DFT results

- the reaction Ru(C6H6)(chd)* → Ru(C6H6)* + chd* on Ru(10-15) precovered with 11.8 H per nm², 1.69 nm² cell, chd: 1,3-cyclohexadiene: r2SCAN+rVV10//rev-vdW-DF2 (remark: the same calculation in rev-vdW-DF2 missed its lab check on clean surfaces' barriers; an adsorbate's ring lies on the surface, and has nearly left its metal; DFT didn't follow the whole path) forward activation barrier from the adsorbed reactant 0.52 eV
- the reaction CH3CH(CH3)O* → CH3CHCH3* + O* on Si/Ti-terminated C54-TiSi2(131) (axes a < b < c): r2SCAN+rVV10//rev-vdW-DF2 (remark: the same calculation in rev-vdW-DF2 missed its lab check) forward activation barrier from the adsorbed reactant 0.93 eV
- surface reaction H2O2(ads) → OOH(ads) + H(ads) on Cp-covered Rh(111) (1.9 Cp nm⁻²), 1.57 nm² of surface per periodic cell: rev-vdW-DF2 (remark: this method missed its lab check on clean surfaces' barriers; a reactant or product has no intact minimum; further bonds break past the saddle) forward activation barrier from the adsorbed reactant 0.54 eV
- elementary step SiH3N(CH3)2* → SiH2N(CH3)2* + H* on the Si termination of tetragonal MoSi2(112) at 14.5 nm⁻² F precoverage, 1.24 nm² of surface per periodic cell: RPBE//rev-vdW-DF2 (remark: the surface itself rearranges; the layer has a lower arrangement that the search missed; the barrier may be too high, as the path starts above the reactants' lowest state; the layer rearranges into a higher form than its reference, and a lower one may exist; may include a further rebuilding of the surface; the reactant is unbound in this method, so this means little) forward activation barrier from the adsorbed reactant 1.55 eV
- the reaction Ni(CH2CHCH2)* → Ni* + CH2CHCH2* on Al-terminated NiAl(100): RPBE//rev-vdW-DF2 forward activation barrier from the adsorbed reactant 0.78 eV
- reaction Ni(CH3N(CH3)CH2CHN(CH3)CH3)Cl2* → NiCl2* + CH3N(CH3)CH2CHN(CH3)CH3* on Ni/Si-terminated NiSi(010) (axes b < a < c): optB88-vdW//rev-vdW-DF2 (remark: the same calculation in rev-vdW-DF2 missed its lab check; further bonds break past the saddle) forward activation barrier from the adsorbed reactant 0.14 eV
- reaction Al(CH3CH(CH2)CH3)2(acac)* → Al(CH3CH(CH2)CH3)2* + acac* on Al/Cu-terminated η2-CuAl(001) (axes b < c < a), acac: acetylacetonate: rev-vdW-DF2 (remark: this method missed its lab check; only an estimate, as no saddle converged) forward activation barrier from the adsorbed reactant 1.53 eV, transition-state level on the energy profile, with the gas-phase reactant as zero -0.91 eV
- reaction IrO(MeCp)* → IrO* + (MeCp)* on Ir(100): rev-vdW-DF2 (remark: this method missed its lab check; an adsorbate's ring lies on the surface, and has nearly left its metal) forward activation barrier from the adsorbed reactant 0.22 eV
- reaction Cu(Me-amd)* → Cu* + Me-amd* on Al/Cu-terminated θ-CuAl2(101), Me-amd: N,N'-dimethylacetamidinate: r2SCAN+rVV10//rev-vdW-DF2 (remark: the same calculation in rev-vdW-DF2 missed its lab check) forward activation barrier from the adsorbed reactant 0.53 eV, transition-state level on the energy profile, with the gas-phase reactant as zero -4.94 eV
- reaction Ru(acac)3* → Ru(acac)2* + acac* on Al-terminated RuAl(100) precovered with 2.5 CH3 per nm², 1.61 nm² cell, acac: acetylacetonate: optB88-vdW//rev-vdW-DF2 (remark: the same calculation in rev-vdW-DF2 missed its lab check on clean surfaces' barriers; DFT didn't follow the whole path) forward activation barrier from the adsorbed reactant 0.16 eV
- SiHCl3(a) → SiHCl2(a) + Cl(a) on Si-terminated CoSi2(111) predosed to a coverage of 5.4 Co atoms/nm², 1.12 nm² of surface per periodic cell: optB88-vdW//rev-vdW-DF2 (remark: the same calculation in rev-vdW-DF2 missed its lab check on clean surfaces' barriers; it may split as it lands; the program warned about an electronic state; DFT didn't follow the whole path) forward activation barrier from the adsorbed reactant 0.28 eV
- formation of Co(CH2CHCH)(CO)3* and H* from Co(CH2CHCH2)(CO)3* on the Co/Si-terminated CoSi(100) slab at an initial coverage of 14.1 Si* per nm², 1.56 nm² of surface per periodic cell: r2SCAN+rVV10//rev-vdW-DF2 (remark: the same calculation in rev-vdW-DF2 missed its lab check on clean surfaces' barriers; the surface itself rearranges; the slab's lower magnetic state isn't used) forward activation barrier from the adsorbed reactant 1.27 eV